Computed values

- bcc-Mo asymmetric 52.2° Σ75 (3 $\bar{4}$ 0)/(2 $\bar{1}$1 10) grain boundary with F impurities, lowest arrangement found, 5.37 solute atoms per nm²: DFT-r2SCAN (remark: the solute changed the boundary's structure; a lower structure may exist) minimum F-Mo distance 2.05 Å, avg. Bader charge (F solutes) -0.75 e, mean Voronoi volume of the fluorine solutes 12.9 Å3